Computed values

We ran DFT-r2SCAN on L12 Ni₃Si (same cell size and shape as Ni₃Ge) and found that its avg. Fermi velocity v_F is 1.708 10⁵ m/s, its Hill shear modulus is 96.19 GPa, its Young's modulus (Voigt–Reuss–Hill average) is 244.2 GPa, its second-order elastic constant C11 is 273.7 GPa, its second-order elastic constant C12 is 127.8 GPa and its second-order elastic constant C44 is 115.7 GPa. In the lab, unstrained Ni3Si (Pm-3m) shows a Young's modulus of 139.3 GPa.